Q: What does DFT-r2SCAN give for strontium titanate (space group Pm-3m) (cubic perovskite, (001)[100] shear, remaining stress components relaxed) (remark: in r2SCAN the structure is unstable, or nearly so, even before it's strained)?
A: The length of the most stretched Sr–O bond at 0% shear strain is 2.762 Å, the length of the most stretched Sr–O bond at 1.4% shear strain is 2.782 Å, the length of the most stretched Sr–O bond at 3.5% shear strain is 2.811 Å, the length of the most stretched Sr–O bond at 7% shear strain is 2.861 Å, the length of the most stretched Sr–O bond at 10.5% shear strain is 2.913 Å and the length of the most stretched Sr–O bond at 14% shear strain is 2.966 Å.